GaAs (space group F-43m), Sn on the Ga sublattice at the As-terminated core of the Frank partial dislocation of vacancy character, (111) stacking fault bounded by a 1/3⟨111⟩ partial running along ⟨110⟩, minimum-energy core found, linear defect density 1 per 16.0 Å | HSE06 on r²SCAN geometries (remark: not checked against measurements) | equilibrium charge state q at the dislocation core for EF = E_VBM + Eg/2 1 e | lowest-formation-energy charge state in the bulk crystal, EF at midgap 1 e
(100) crystal plane of beta-phase ZrF4, as a surface, reaction Zr(OH)2* + 2 F* → Zr vacancy + ZrF2(OH)2(g) at a top Zr atom (originally bonded to 6 F), in-plane supercell area: 1.54 nm2 | rev-vdW-DF2//r²SCAN+rVV10 (remark: not checked against measurements) | desorption energy of the volatile etch product 3.07 eV
Pca2₁ HfO2 with 6.25% Ba on cation sites, compensated by vacancies on 3.12% of O sites, coherently strained (111) film, 0% biaxial, disorder represented by one Hf30Ba2O62 quasirandom cell, single ferroelectric domain, 1-axis long, 3-axis parallel to the fluorite-referenced polarization | GGA-PBEsol (remark: not checked against measurements) | elastic constant C44 86 GPa | elastic constant C55 77 GPa | elastic constant C66 104 GPa
amorphous Ga2O3, O atom (bonded to 3 Ga; 3.72 Å from the defect) at an O vacancy holding one H (charge -1; as H on metal; the missing O was bonded to 3 Ga; nearest metals Ga at 1.6 Å, Ga at 1.9 Å, Ga at 2.1 Å, Ga at 3.2 Å and Ga at 3.4 Å) | HSE06 on r²SCAN geometries (remark: such values missed their lab check; a learned potential made the glass; metals trap two of the electrons) | ¹⁷O quadrupolar coupling constant C_Q 5.86 MHz